{"compound": "(001) facet of monoclinic HfO2 hydroxylated to 7.6 bridging OH sites per nm²", "system": "band of the bend of OH bonded to two Hf (the 3rd highest in wavenumber of 3 such; 3 modes per cell) at the reacting site before the step O-H* + MoO2Cl2 → O-MoO2Cl* + HCl, cell area 1.1 nm²", "method": "GGA-PBEsol", "remark": "not checked against measurements; less sure, as it couples to atoms that were held; rough, from few k-points", "infrared intensity (per cell, summed over both in-plane directions) [km/mol]": 240}